DFT-r2SCAN gives WFe2Ir (space group P4/mmm) an interband ε2 (3 eV) of 24 and an interband ε2 (5 eV) of 10. DFT-r2SCAN predicts that MgTi4Ni5 (space group P4/mmm) has an electrons per atom (filled shells, Ti 3d) of 2.9, a band centre from the Fermi level (filled shells, Ti 3d) of -2.41 eV, an electrons per atom (filled shells, Ni 3d) of 8.8 and a band centre from the Fermi level (filled shells, Ni 3d) of -2.45 eV. DFT-r2SCAN gives MgNi2H3 (space group Cmce) an elastic constant (C44) of 74.9 GPa, an elastic constant (C55) of 46.8 GPa and an elastic constant (C66) of 71.4 GPa. DFT-r2SCAN predicts that ScCoGa2 (space group Pnma) has a nearest neighbours (Co–Ga) of 2.39 Å and a nearest neighbours (Sc–Co) of 2.68 Å. DFT-r2SCAN predicts that Ac3AlVS7 (space group P63) has a mean Bader basin volume (Al) of 4.9 Å³, a mean Bader basin volume (Ac) of 24.2 Å³, a mean Bader basin volume (V) of 11.1 Å³ and a mean Bader basin volume (S) of 29.5 Å³. DFT-r2SCAN predicts that YbSnF6 (space group R-3) has a sizes of spin moments (with spin-orbit coupling, Yb) of 0.17 μB. DFT-r2SCAN gives MgSn2 (space group Fddd) a states at Fermi level with spin-orbit coupling of 0.44 per eV per atom. GW (G0W0@r2SCAN) gives Ba2ZnO3 (space group C2/c) a computed band gap of 4.87 eV. DFT-HSE06 predicts that Th2AmO6 (space group P-3m1) has a computed least direct gap of 2.42 eV. DFT-r2SCAN gives MgAg6Ga5 (space group C2/m) a nearest neighbours (Ag–Ga) of 2.79 Å and a nearest neighbours (Mg–Ag) of 2.82 Å. r2SCAN+U predicts that Bi2FeTiO6 (space group P1) has a bulk over shear modulus of 2.67, a longitudinal sound speed of 4.12 km/s, a transverse sound speed of 2.06 km/s, a mean sound speed of 2.31 km/s, a Debye temperature of 293 K and a minimum lattice thermal conductivity of 0.83 W/(m K). DFT-r2SCAN predicts that BaCoZnGa2 (space group P4/mmm) has a field gradient Vzz (Ga) of -16.8 ×10²¹ V/m², a field gradient's asymmetry (Ga) of 0.10, a quadrupole coupling size (Ga) of 69.5 MHz and a highest NQR line (Ga) of 34.8 MHz. DFT-HSE06 predicts that PbNi(SO4)2 (space group C2/m) has a sizes of the largest moments within atomic spheres (Ni) of 1.75 μB. DFT-r2SCAN predicts that K2Zr3OF12 (space group R-3m) has a bulk over shear modulus of 1.67, a longitudinal sound speed of 5.31 km/s, a transverse sound speed of 3.06 km/s, a mean sound speed of 3.40 km/s, a Debye temperature of 424 K and a minimum lattice thermal conductivity of 1.1 W/(m K). DFT-r2SCAN gives Ca2Pd7ZnP3 (space group I-4m2) an interband ε2 (0.5 eV) of 36, an interband ε2 (0.75 eV) of 40, an interband ε2 (1 eV) of 53, an interband ε2 (1.25 eV) of 35, an interband ε2 (1.5 eV) of 24 and an interband ε2 (2 eV) of 15. DFT-r2SCAN gives SrAcGa3 (space group Cmcm) a reflectance (450 nm) of 46 %, a reflectance (550 nm) of 47 %, a reflectance (633 nm) of 48 % and a reflectance (650 nm) of 47 %.